Calculated properties

Task: estimate the rev-vdW-DF2//r2SCAN+rVV10 result for tetrakis(ethylmethylamido)hafnium adsorbed on a full inhibitor layer of trimethoxy(propyl)silane (bound by Si(nPr)(OMe)3 + H* → SiC5H13O2* + CH4O; 2.8 per nm²), less one molecule per cell, on amorphous SiO2 with 4.1 OH/nm² (lateral cell area: 1.45 nm²) (remark: not checked against measurements; crowded by its periodic images; one patch of a glass that a learned potential made; the slab has a lower form).
Answer: molecular adsorption energy (negative if bound) -1.01 eV